Simulation summary

With DFT (r2SCAN), we obtain for Y3Si5 in P-62c a width of the energy window where the principal components of Re ε differ in sign of 0.00 eV, a chroma C* of 4, a L* colour parameter of 78, an a* of 4, a b* of 2 and a plasma energy (minimum over polarisation directions) of 2.28 eV. With DFT (r2SCAN), we obtain for a trigonal GeSi7O16(10-11) slab in P3121 (remark: may be polar) a surface energy per unit area of 2.15 J/m2.